Calculated properties

the learned potential PET-OMATPES (at r2SCAN's structures) predicts that LiNiPdGe (Pnma, No. 62) has an E_f (MLIP) of -0.438 eV atom⁻¹, an energy above the mixture or the other candidate (machine-learning potential) of 44 meV atom⁻¹ and a P_MLIP (DFT cell) of 0.0 GPa.